Calculated properties

With r²SCAN+rVV10, we obtain for SrBi₂Se₄ (space group #63) an electron density-of-states effective mass of 0.24 m_0, an effective conduction band density of states (300 K) of 2.9e+18 per cm³, a CB1–CB2 separation of 0.13 eV, a hole eff. mass of 0.61 m_0, a valence-band density-of-states effective mass of 1.7 m_0 and a valence band effective density of states N_v at 300 K of 5.8e+19 per cm³.
Calculations on ScTiP (space group P4/nmm) with DFT (r2SCAN) yield a d_NN(Ti–P) of 2.61 Å and a d_NN(Sc–P) of 2.75 Å.
Calculations on Sr3Ga2Ge2 (space group C2/m) with DFT (r2SCAN) yield an average partial charge on strontium by Bader partitioning of 1.34 e, an average partial charge on gallium by Bader partitioning of -0.70 e and an average partial charge on germanium by Bader partitioning of -1.31 e.
With DFT (r2SCAN), we obtain for Ni₅RhGe₂ (space group #55) a free-carrier plasma frequency of 2.25 eV, a root mean square (RMS) electron velocity on the Fermi surface of 1.98 ×10⁵ m/s, a ρ_0λ product of 22.2 ×10⁻¹⁶ Ω m², a minimum unscreened plasma frequency of 2.21 eV, an ω_p,max of 2.30 eV and a best-axis ρλ of 21.3 ×10⁻¹⁶ Ω m².
With hybrid DFT (HSE06), we obtain for C₂H₅Cl (space group #14) a calculated VBM–CBM gap of 7.19 eV.
Calculations on BaPt₂Sn (space group #59) with DFT (r2SCAN) yield a σ_abs/V for a small spherical nanoparticle in water at λ = 400–700 nm of 24 μm²/μm³ and a σ_abs/V for a small spherical nanoparticle in water at λ = 700–1350 nm of 4.1 μm²/μm³.
Calculations on Hg₃S₂ (space group #43) with r²SCAN+rVV10 yield an atomic volume of 26.6 Å3/atom.
With DFT (r2SCAN), we obtain for Li2Ti2CoRhSn2 (space group P-4m2) an effective mass of conduction electrons within the a–b plane of 4.4 m_0 and an electron effective mass along the c axis of 2.3 m_0.
Calculations on Sr₈InGa₂ (space group #12) with DFT (r2SCAN) yield a main component V_zz of the EFG tensor at In of 4.89 ×10²¹ V/m², an In quadrupolar asymmetry parameter η_Q of 0.38, a magnitude of e²qQ/h at the In site of 91.3 MHz, a highest nuclear quadrupole resonance frequency of indium of 15.0 MHz, a main component V_zz of the EFG tensor at Ga of -3.77 ×10²¹ V/m² and a Ga quadrupolar asymmetry parameter η_Q of 0.76.
Calculations on the 155Gd Mössbauer spectrum of KGd₂CuS₄ (space group #63) with DFT (r2SCAN) yield a Gd isomer shift relative to the SmPd₃ source of 0.54 mm/s, a signed quadrupole coupling constant (QCC) of Gd of 0.92 mm/s, a main component V_zz of the EFG tensor at Gd of 2.09 ×10²¹ V/m² and a Gd quadrupolar asymmetry parameter η_Q of 0.20.
Calculations on YAuP₂ (space group #129) with DFT (r2SCAN) yield an absorptive part ε_2 of the interband dielectric function averaged from 800 to 2500 nm of 17.
With r²SCAN+rVV10, we obtain for Ca₂Ge₂Bi (space group #65) a reflectance at 450 nm of 48 %, a reflectance at 550 nm of 40 %, a reflectance at 633 nm of 36 % and a reflectance at 650 nm of 35 %.
Calculations on Sc₆MgPd₅ (space group #71) with DFT (r2SCAN) yield a d_NN(Sc–Pd) of 2.79 Å and a d_NN(Sc–Mg) of 2.94 Å.
With DFT (r2SCAN), we obtain for KCaReH₉ (space group #62) a mean K Bader volume of 19.4 Å³, a mean Ca Bader volume of 13.5 Å³, a mean Re Bader volume of 13.6 Å³ and a mean H Bader volume of 7.9 Å³.
With DFT (r2SCAN), we obtain for CaPtAuIn2 (space group P4/nmm) a main component V_zz of the EFG tensor at Ca of 1.97 ×10²¹ V/m², a Ca quadrupolar asymmetry parameter η_Q of 0.00, a magnitude of e²qQ/h at the Ca site of 1.94 MHz and a highest nuclear quadrupole resonance frequency of calcium of 0.415 MHz.
With r²SCAN+U shifted to the HSE06 gap, we obtain for Fe₁₀OF₁₉ (space group #38) a long-wavelength limit of the optical refractive index n_∞ of 1.62, an electronic contribution to the dielectric constant of 2.62, an index of refraction at 589 nm of 1.68, a birefringence Δn at long wavelengths of 0.075, a Δn(589 nm) of 0.185 and an energy at which direct absorption first reaches 1 per micrometre of 2.29 eV.